Computed values

crystal; space group; method; electronic density of states near the Fermi level (within about 0.2 eV) [states/eV per atom]; ⟨vF⟩ [10⁵ m/s]
WC-type molybdenum mononitride; P-6m2, #187; DFT-PBE; 0.531; 6.408